Simulation summary

Ni1 Pd2 Y8 (C2/m)
functional: DFT (r2SCAN)
density of states at the Fermi level: 0.89 per eV per atom

As1 La1 Pd1 (P-6m2)
functional: DFT (r2SCAN)
density of states at the Fermi level: 0.26 per eV per atom

La2 P1 Sn1 (Cmcm)
functional: r2SCAN+rVV10
density of states at the Fermi level: 0.48 per eV per atom

B1 Mn11 Zr1 (P1)
functional: DFT (r2SCAN)
density of states at the Fermi level: 0.42 per eV per atom

Co1 Ge1 Mg1 Rh1 (F-43m)
functional: DFT (r2SCAN)
density of states at the Fermi level: 0.23 per eV per atom

Co2SeS3 (P-3m1)
functional: r2SCAN+rVV10
density of states at the Fermi level: 0.72 per eV per atom

CoPt5 (P4/mmm)
functional: DFT (r2SCAN)
density of states at the Fermi level: 1.07 per eV per atom

Cr1 O12 Re2 Sr4 (R-3m)
functional: r2SCAN+U
density of states at the Fermi level: 0.20 per eV per atom